Simulation summary

Within TM, the neutral V_{P} defect in ordered In0.25Ga0.75P0.5Sb0.5 [P-4m2, #115] (32-atom cell, μi = μi(pure element)) (remark: doubtful: it includes the strain energy of another functional's geometry) is found to have a defect formation energy of 2.5 eV. Within PBEsol, the neutral V_{N} defect (site 2 of 4) in ordered Hf0.375Zr0.625N [P-1, #2] (32 atoms per supercell) is found to have a density of states within about 0.4 eV of the Fermi level of 0.316 states/eV per atom. Within PET-OMAD-S (machine-learned potential), Pd2Au4InSn7 [P1] is found to have a bulk modulus of 75 GPa. The Se_{S} defect (next to 1 Hf, 1 Sn and 1 Zr) in ordered Hf0.5Zr0.5SnS4 [C2/m, #12] (1-in-16 replacement) was studied in PET-OMAD-S+D3(BJ) (machine-learned potential), where its substitution energy equals 0.5 eV. NbV2C2 [R-3m, #166] was studied in PBEsol, where its lowest optical phonon at the zone centre (negative if imaginary) equals 171.9 cm⁻¹. Within r²SCAN, the (100) surface of Mn2B [I4/mcm] (5.0 Å film) is found to have a net moment of 1.7 μB per atom. Within PBEsol, the (001) surface of CeTiGe [I4/mmm] (7.9 Å film) is found to have a net moment of 0.4 μB per atom. The neutral V_{F} defect in TlTaF6 [R-3m, #166] (24 atoms per supercell) was studied in HSE06, where its calculated widest gap near the Fermi level equals 3.274 eV, its calculated gap between filled and empty levels equals 2.161 eV, its net spin moment of the cell equals 1 μB and its largest spin moment on one atom equals 0.607 μB. The neutral V_{Te} defect in ZrNbSe2Te2 [P2/m, #10] (24-atom cell, μi = μi(pure element)) was studied in HSE06+D3(BJ) (remark: doubtful: it includes the strain energy of another functional's geometry), where its defect formation energy equals 2.6 eV. Within PBEsol, V4Al3 [I4/mmm] is found to have an energy of formation of -0.2 eV per atom. The neutral V_{As} defect (site 4 of 5) in Ga5AlPAs5 [Cm, #8] (36-atom cell, μi = μi(pure element)) was studied in HSE06 (remark: doubtful: it includes the strain energy of another functional's geometry), where its defect formation energy equals 3.9 eV. The Sr_{La} defect (site 2 of 2) in La2YScO6 [R3, #146] (1-in-6 replacement) was studied in r²SCAN, where its calculated widest gap near the Fermi level equals 4.470 eV and its calculated gap between filled and empty levels equals 0.000 eV.